First-principles data

La2GeI2 (0001)/BaF2 (111) interface by r2SCAN+rVV10 with HSE06 band edges => band offset VBM(La2GeI2) − VBM(BaF2) 3.84 eV, band offset CBM(La2GeI2) − CBM(BaF2) -4.36 eV
vertical Mo0.5W0.5S2/HfS2 heterostructure of monolayers by r2SCAN+rVV10 => binding energy per unit area 15.9 meV/Å², interlayer separation 3.37 angstrom, interface dipole energy -0.0288 eV
LiBr (110)/Ba2ZrO4 (001) interface, lattice match 2 by r2SCAN+rVV10 with HSE06 band edges => band offset VBM(LiBr) − VBM(Ba2ZrO4) -0.702 eV, band offset CBM(LiBr) − CBM(Ba2ZrO4) 0.821 eV
TiSi2 (111) [Fddd]/SnO2 (110) by r2SCAN+rVV10 with HSE06 band edges (remark: this method failed a lab check: a barrier's change between two metals on one substrate) => n-SBH -0.253 eV, p-SBH 3.11 eV
hexagonal MoS2 (0001)/SrBi2Ta2O9 (110) interface by r2SCAN+rVV10 with HSE06 band edges => band offset VBM(MoS2) − VBM(SrBi2Ta2O9) 1.44 eV, band offset CBM(MoS2) − CBM(SrBi2Ta2O9) -0.850 eV
VS4 (010) on top of HfSe3 (001) by r2SCAN+rVV10 => work of interfacial separation 0.241 J/m^2, minimum atom–atom distance between film and substrate 3.24 angstrom, interface dipole potential -0.547 eV
(120)-oriented MgZn4Se5 surface [No. 82] by r²SCAN => γ_surf 0.44 J/m^2
LaTaO4 (001)/AlGaN2 (100) [wurtzite (11-20)] interface by r2SCAN+rVV10 with HSE06 band edges => band offset VBM(LaTaO4) − VBM(AlGaN2) -1.08 eV, band offset CBM(LaTaO4) − CBM(AlGaN2) -0.470 eV